According to DFT-r2SCAN, orthorhombic NiCoRu6W8 (Cmmm) has a DOS near E_F (about ±0.4 eV) of 0.779 states/eV per atom and an E_mix (ref. W4Ru3Co and W4Ru3Ni, both I4/mmm) of 0.769 meV/atom.
At the SevenNet-l3i5 (machine-learned potential) level, tetragonal PdCs2H4 (P42/mnm) shows a B_0 of 9 GPa.
At the DFT-r2SCAN level, the (010) surface of orthorhombic ordered Cs0.5K0.5PtO2 (Amm2) (7.6-Å-thick slab) shows a surface energy of 0.2 J/m^2.
At the TM level, orthorhombic distrontium copper trioxide (Immm) shows a DOS near E_F (about ±0.4 eV) of 0.127 states/eV per atom.
According to DFT-r2SCAN, Sr4SiGeO8 (Cmmm) has a formation energy per atom of -2.9 eV atom⁻¹.
At the DFT-r2SCAN level, the (10-10) surface of hexagonal Al3NiTa2 (P63/mmc) (4.4-Å-thick slab) shows a DOS near E_F (about ±0.2 eV) of 0.762 states/eV per atom.
According to DFT-PBEsol, a S atom occupying a N lattice site (site 3 of 4) in trigonal Nb4Ta3C3N4 (P3m1) (8.33% S substitution) has a DOS near E_F (about ±0.4 eV) of 0.420 states/eV per atom.
According to DFT-PBEsol, the (100) surface of SrCoRuGe2 (I-4m2) (6.2 Å film) has a surface energy of 1.6 J/m^2.
According to DFT-PBEsol, monoclinic Be2MgHg2Se3Te2 (Cm) has a reciprocal of the direction-averaged inverse hole effective mass of 0.419 m_e, a polycrystalline shear modulus in the Voigt-Reuss-Hill approximation of 20.47 GPa, a VRH-averaged elastic modulus E of 54.25 GPa, a max. Γ phonon freq. (computed cell) of 484.5 cm^-1, a median optical transition energy of 4.135 eV and an E_mix (ref. Hg2Be3Se3Te2 and Hg2Mg3Se3Te2, both Cm) of 35.54 meV/atom.
According to DFT-r2SCAN, orthorhombic ordered ZrTa0.5Nb1.5N (Imma) has a mass per unit volume of 9.041 g/cm³, an average nearest-neighbour interatomic distance of 2.312 Å, a unit cell dimension a of 4.690 Å, a unit-cell edge length b of 4.693 Å, a lattice parameter c of 22.37 Å and an avg. NN distance (Nb) of 2.580 Å.
At the TM level, a neutral Au-on-Sb antisite in Ti4AuC2Sb (P-6m2) (32-atom cell) shows a DOS near E_F (about ±0.4 eV) of 0.616 states/eV per atom.
At the DFT-HSE06 level, a neutral Te vacancy in HgCdSTe (R3m) (28-atom cell, from the pure elements) (remark: doubtful: it includes the strain energy of another functional's geometry) shows an E_form of 1.4 eV.
At the DFT-PBEsol level, In substituting for Hg in Ba2Hg (I4/mmm) (1 in 9) shows a substitution energy E_sub of 0.2 eV.
According to DFT-r2SCAN, a Hf atom occupying a Ti lattice site in Heusler AlPd2Ti (1 out of 8) has a unit cell dimension a of 6.233 Å, a mean distance between the dopant and its 8 nearest neighbours of 2.756 Å and a relative change in volume per atom of 1.110 %.
According to PET-OMAD-S (machine-learned potential), CdHg4Se2S3 (C2) has a formation energy per atom of -0.3 eV atom⁻¹.
At the DFT-PBEsol level, a neutral Ni vacancy (12-fold site) in Ni6In2C (P4/mmm) (36-atom cell, from the pure elements) shows an E_form of 0.8 eV.